Computed values

hydroxylated α-cristobalite SiO₂(101) (single silanols, 4.9 OH/nm²), surface O atom (bonded to Si, and to Hf of the adsorbate; 0.3 Å below the adsorbate-free surface's top heavy atom) beside the adsorbed product of the step O-Hf(NEt2)3* → O-HfH(NEt2)2* + EtN=CHMe (earlier: Hf(NEt2)4 binds at O-H and loses NEt2 as HNEt2), coverage 0.61 per nm²
functional: HSE06 ΔSCF on r2SCAN+rVV10 geometries
remark: its lab check passed, but had no case like this; the product may have lower forms
binding energy Eb of the oxygen 1s level with respect to the vacuum level of the surface without adsorbates (calibrated to one measured line): 536.46 eV
O 1s relative binding energy (substrate line set to zero): -1.49 eV